First-principles data

| Compound | Space group | Theory | Result |
|---|---|---|---|
| Sc6Zn3Al | P2_1/m | r²SCAN | zz component of the Al electric-field-gradient tensor in its principal axis system -0.67 ×10²¹ V/m²; Al-site field-gradient asymmetry parameter 0.98; Al NQCC (absolute value) 2.36 MHz; frequency of the uppermost Al NQR line 0.626 MHz |
| C8H8O6Zn | C2/c | r2SCAN+rVV10 | zz component of the Zn electric-field-gradient tensor in its principal axis system 8.13 ×10²¹ V/m²; Zn-site field-gradient asymmetry parameter 0.05; Zn NQCC (absolute value) 24.0 MHz; frequency of the uppermost Zn NQR line 7.19 MHz |
| Ca2Ir4ZnGa3 | P-4m2 | r²SCAN | zz component of the Ca electric-field-gradient tensor in its principal axis system 0.20 ×10²¹ V/m²; Ca-site field-gradient asymmetry parameter 0.23; Ca NQCC (absolute value) 0.196 MHz; frequency of the uppermost Ca NQR line 0.042 MHz; zz component of the Zn electric-field-gradient tensor in its principal axis system -0.14 ×10²¹ V/m²; Zn-site field-gradient asymmetry parameter 0.00 |
| RbTlZn2Cl6 | C2/c | r2SCAN+rVV10 | zz component of the Rb electric-field-gradient tensor in its principal axis system -1.08 ×10²¹ V/m²; Rb-site field-gradient asymmetry parameter 0.94; Rb NQCC (absolute value) 3.49 MHz; frequency of the uppermost Rb NQR line 1.99 MHz; zz component of the Tl electric-field-gradient tensor in its principal axis system -1.66 ×10²¹ V/m²; Tl-site field-gradient asymmetry parameter 0.88 |